When a 2D sheet of S1 Se1 W1 [Pmma] (2-layer stack) is calculated with r2SCAN+D3(BJ), the reciprocal of the direction-averaged inverse hole effective mass is 1.084 m0.